Simulation summary

Calculations on Ca2CoIrO6 (space group P-1) with r2SCAN+U yield a magnetic moment of 0.00 μB/atom.

With r2SCAN+U, we obtain for LiBaFeF6 (space group P312) a magnetic moment of 0.56 μB/atom.

With r²SCAN, we obtain for Ba4InSi (space group P-1) a magnetic moment of 0.00 μB/atom.

With r2SCAN+U+rVV10, we obtain for Ti3SeCl7 (space group P3) a magnetic moment of 0.27 μB/atom.

Calculations on Sc3TiPd4 (space group I4/mmm) with r²SCAN yield a magnetic moment of 0.08 μB/atom.

With r2SCAN+U, we obtain for FeOF (iron(III) oxyfluoride) (space group Pnma) a magnetic moment of 0.00 μB/atom.

Calculations on Cs2NbBr5Cl (space group I4mm) with r2SCAN+rVV10 yield a magnetic moment of 0.00 μB/atom.

Calculations on AlCrF6 (space group R-3) with r2SCAN+U yield a magnetic moment of 0.38 μB/atom.

With r2SCAN+U+rVV10, we obtain for RbBa2Cr2Cl11 (space group I4/mmm) a magnetic moment of 0.00 μB/atom.

Calculations on Sc7C2Bi3 (space group Cmmm) with r²SCAN yield a magnetic moment of 0.00 μB/atom.

With r2SCAN+U, we obtain for FeSO4 (iron(II) sulphate) (space group Pnma) a magnetic moment of 0.00 μB/atom.

Calculations on CaY3 (space group P-6m2) with r²SCAN yield a magnetic moment of 0.06 μB/atom.